{"compound": "W(110) (clean surface)", "system": "reaction C4H7O* → C3H7* + CO* at a full inhibitor layer of butanoic acid (bound by nPrCOOH → C4H7O* + O* + ½ H2; 4.0 per nm²), 1.48 nm² cell", "method": "transition-state theory on rev-vdW-DF2//r2SCAN+rVV10", "remark": "r2SCAN+rVV10 missed its lab check on layers' densities and losses; the products may lie far above their lowest places", "log10 of the rate constant of the reverse reaction in s⁻¹ at 250 °C": 12.4}